First-principles data

HISS predicts that a neutral Ir vacancy in SrMg8Ir4 (I4/mmm) (52-atom cell) (remark: doubtful: the cell's symmetry or starting geometry may have kept it from a lower structure) has a density of states within about 0.4 eV of the Fermi level of 0.407 states/eV per atom.

WC predicts that VCo2Si3 (R3m) has a density of states within about 0.4 eV of the Fermi level of 0.496 states/eV per atom.